Calculated properties

1. gaseous Hf(tBu)(OMe)2, name: (tert-butyl)dimethoxohafnium: ωB97M-V//ωB97X-D3(BJ) (remark: not checked against measurements) adiabatic ionization energy 5.43 eV